Simulation summary

Task: estimate the r2SCAN with HSE06 band edges result for a substitutional F impurity at the O site (F_O) in rhombohedral RbZn2(BO3)Cl2 (space group No. 155).
Answer: transition level above valence band (+1/-1) 3.96 eV and transition level below conduction band (+1/-1) 1.65 eV